- underdense amorphous InGaZnO4 of density 4.75 g/cm³, In atom (neighbours O at 2.04, 2.06, 2.20 and 2.25 Å; nearest metal In at 3.26 Å; 2.31 Å from the defect) with the most spin in its sphere at an O vacancy (charge +1; the missing O was bonded to 3 In; nearest metals In at 2.1 Å, In at 2.3 Å, In at 2.5 Å, Ga at 3.2 Å and Zn at 3.6 Å): LAK on r2SCAN geometries (remark: a learned potential made the glass; it may ionize in a larger cell; this form is never the stable one in HSE06) net s spin on the atom (in its PAW sphere) 0.047 electrons, net p spin on the atom (in its PAW sphere) 0.005 electrons, net d spin on the atom (in its PAW sphere) 0.006 electrons
- gaseous InH2Et⁺, doublet, cation of: ethyldihydridoindium: ωB97X-D3(BJ) In-H distance (center to ligand) 1.669 Å, In-C distance (center to ligand) 2.497 Å, C-In-H angle 99 degrees, H-In-H angle 162 degrees
- Si in Fd-3m, no. 227, vacancy-type Frank partial dislocation, partial with b = 1/3⟨111⟩ bounding a (111) stacking fault, ξ ∥ ⟨110⟩, lowest-energy core of those found, dipole supercell with cores 16 Å apart: dielectric-dependent r2SCAN hybrid on r2SCAN geometries (remark: not checked against measurements; a split core, whose energy depends on the cell) line energy (core, elastic and stacking fault parts, mean of two unlike cores) 1.025 eV/Å
- gaseous ZrCl(NH2)3, name: triamidochlorozirconium: ωB97X-D3(BJ) Zr-Cl distance 2.388 Å, Zr-N distance (center to ligand) 2.029 Å, smallest Cl-Zr-N angle 111 degrees, largest Cl-Zr-N angle 112 degrees, N-Zr-N angle 107 degrees